Calculated properties

the gas-phase reaction HfCpF3 → HfCpF2 + F by a collision-limit estimate on ωB97M-V//PBE0-D3(BJ) (remark: not checked against measurements) => log10 of an upper bound on the high-pressure rate constant in s⁻¹ (200 °C) -54.4, log10 of an upper bound on the high-pressure rate constant in s⁻¹ (300 °C) -41.9, log10 of an upper bound on the high-pressure rate constant in s⁻¹ (400 °C) -33.2